La3Cu2 (101) surface (space group I4/mmm), 7.1 Å thick / GGA-PBEsol / E_surf 1.1 J m⁻²
ordered CdS0.4Se0.6 (100) surface (space group C2), 4.7 Å thick / GGA-PBEsol / E_surf 0.6 J m⁻²
Sc3Hf2ZrN6 (010) surface (space group C2/m), 14.3 Å thick / r²SCAN / E_surf 3.1 J m⁻²
Sc6FeZn5 (001) surface (space group Immm), 6.9 Å thick / MACE-MPA-0 (machine-learned potential) / E_surf 1.2 J m⁻²
ScNiCu (space group Cmcm), (100) surface, 5.9 Å film / r2SCAN+rVV10 / E_surf 2.0 J m⁻²
LaCo2Ga5 (space group Immm), (100) surface, 9.9 Å film / r²SCAN / E_surf 1.4 J m⁻²
SnMoO4 (space group I41md), (110) surface, 4.7 Å film / HSE (remark: not the ground state; doubtful: it includes the strain energy of another functional's geometry) / E_surf 0.5 J m⁻²
MoAl4 (100) surface (space group I4/m), 9.8 Å thick / HISS (remark: doubtful: it includes the strain energy of another functional's geometry) / E_surf 2.0 J m⁻²